MnNiPd2 in P4/mmm
functional: r2SCAN meta-GGA
absolute value of eQV_zz/h at the nickel nucleus: 8.38 MHz
maximum nickel nuclear quadrupole resonance (NQR) frequency: 4.19 MHz
principal EFG component V_zz at the Pd site: 2.28 ×10²¹ V/m²
η_Q(Pd): 0.56
absolute value of eQV_zz/h at the palladium nucleus: 36.5 MHz
maximum palladium nuclear quadrupole resonance (NQR) frequency: 10.4 MHz

HfTaNi6 in P-6m2
functional: r2SCAN meta-GGA
absolute value of eQV_zz/h at the tantalum nucleus: 959 MHz
maximum tantalum nuclear quadrupole resonance (NQR) frequency: 206 MHz

Sc2MgZr2 in P-3m1
functional: r2SCAN meta-GGA
absolute value of eQV_zz/h at the magnesium nucleus: 8.28 MHz
maximum magnesium nuclear quadrupole resonance (NQR) frequency: 2.48 MHz
principal EFG component V_zz at the Zr site: 7.09 ×10²¹ V/m²
η_Q(Zr): 0.00
absolute value of eQV_zz/h at the zirconium nucleus: 30.2 MHz
maximum zirconium nuclear quadrupole resonance (NQR) frequency: 9.05 MHz

LiBH4·H2O in P2_1/c
functional: r²SCAN+rVV10
absolute value of eQV_zz/h at the boron nucleus: 0.183 MHz
maximum boron nuclear quadrupole resonance (NQR) frequency: 0.099 MHz
principal EFG component V_zz at the O site: -14.0 ×10²¹ V/m²
η_Q(O): 0.78
absolute value of eQV_zz/h at the oxygen nucleus: 8.64 MHz
maximum oxygen nuclear quadrupole resonance (NQR) frequency: 2.37 MHz

CoSbS3 in Pnma
functional: r2SCAN meta-GGA
absolute value of eQV_zz/h at the antimony nucleus: 304 MHz
maximum antimony nuclear quadrupole resonance (NQR) frequency: 90.6 MHz

C12H9Cl2N5OZn2 in C2/c
functional: r²SCAN+rVV10
absolute value of eQV_zz/h at the oxygen nucleus: 6.49 MHz
maximum oxygen nuclear quadrupole resonance (NQR) frequency: 1.76 MHz
principal EFG component V_zz at the Cl site: 11.1 ×10²¹ V/m²
η_Q(Cl): 0.13
absolute value of eQV_zz/h at the chlorine nucleus: 22.0 MHz
maximum chlorine nuclear quadrupole resonance (NQR) frequency: 11.0 MHz

CaCuSi2 in Cmcm
functional: r2SCAN meta-GGA
absolute value of eQV_zz/h at the copper nucleus: 13.0 MHz
maximum copper nuclear quadrupole resonance (NQR) frequency: 6.72 MHz

Rb2GdYO4 in P-3m1
functional: r2SCAN meta-GGA
absolute value of eQV_zz/h at the gadolinium nucleus: 532 MHz
maximum gadolinium nuclear quadrupole resonance (NQR) frequency: 266 MHz
principal EFG component V_zz at the Y site: 9.56 ×10²¹ V/m²
η_Q(Y): 0.00

CaLaMg2In2 in P-3m1
functional: r2SCAN meta-GGA
absolute value of eQV_zz/h at the lanthanum nucleus: 6.54 MHz
maximum lanthanum nuclear quadrupole resonance (NQR) frequency: 1.40 MHz
principal EFG component V_zz at the Mg site: 2.04 ×10²¹ V/m²
η_Q(Mg): 0.00
absolute value of eQV_zz/h at the magnesium nucleus: 9.79 MHz
maximum magnesium nuclear quadrupole resonance (NQR) frequency: 2.94 MHz

LaCo2Al9 in P6/mmm
functional: r2SCAN meta-GGA
absolute value of eQV_zz/h at the cobalt nucleus: 30.6 MHz
maximum cobalt nuclear quadrupole resonance (NQR) frequency: 6.57 MHz

CaLaSbTe in R3m
functional: r²SCAN+rVV10
absolute value of eQV_zz/h at the lanthanum nucleus: 6.07 MHz
maximum lanthanum nuclear quadrupole resonance (NQR) frequency: 1.30 MHz
principal EFG component V_zz at the Sb site: 2.57 ×10²¹ V/m²
η_Q(Sb): 0.00
absolute value of eQV_zz/h at the antimony nucleus: 33.8 MHz
maximum antimony nuclear quadrupole resonance (NQR) frequency: 10.1 MHz

Tb2Ni2In in Cmmm
functional: r2SCAN meta-GGA
absolute value of eQV_zz/h at the indium nucleus: 222 MHz
maximum indium nuclear quadrupole resonance (NQR) frequency: 36.9 MHz

IrInGe in Pnma
functional: r2SCAN meta-GGA
absolute value of eQV_zz/h at the germanium nucleus: 19.2 MHz
maximum germanium nuclear quadrupole resonance (NQR) frequency: 3.09 MHz

SrBiSb in Cmcm
functional: r²SCAN+rVV10
absolute value of eQV_zz/h at the bismuth nucleus: 823 MHz
maximum bismuth nuclear quadrupole resonance (NQR) frequency: 137 MHz
principal EFG component V_zz at the Sb site: -45.0 ×10²¹ V/m²
η_Q(Sb): 0.05
absolute value of eQV_zz/h at the antimony nucleus: 591 MHz
maximum antimony nuclear quadrupole resonance (NQR) frequency: 177 MHz

Ba2NdCu2NbO8 in P4/mmm
functional: r²SCAN+U
absolute value of eQV_zz/h at the copper nucleus: 67.8 MHz
maximum copper nuclear quadrupole resonance (NQR) frequency: 33.9 MHz
principal EFG component V_zz at the Nb site: -7.53 ×10²¹ V/m²
η_Q(Nb): 0.00
absolute value of eQV_zz/h at the niobium nucleus: 58.3 MHz
maximum niobium nuclear quadrupole resonance (NQR) frequency: 9.71 MHz

VAsO2Cl in P2_1/m
functional: r²SCAN+U
absolute value of eQV_zz/h at the arsenic nucleus: 183 MHz
maximum arsenic nuclear quadrupole resonance (NQR) frequency: 94.2 MHz
principal EFG component V_zz at the Cl site: -4.31 ×10²¹ V/m²
η_Q(Cl): 0.28
absolute value of eQV_zz/h at the chlorine nucleus: 8.51 MHz
maximum chlorine nuclear quadrupole resonance (NQR) frequency: 4.31 MHz